Simulation summary

[r2SCAN+rVV10] H-passivated Ge(100)-(2×1), each dimer atom bonded to one H, reaction Ge-H* + Ta(NMe2)5 → Ge-Ta(NMe2)4* + HNMe2 (ligand exchange on a hydrogen-ended surface), lateral cell area of 1.28 nm² (remark: not checked against measurements): adsorption energy before reaction (negative if bound) = -0.83 eV, reaction energy (from the separated reactants to the separated products) = -0.60 eV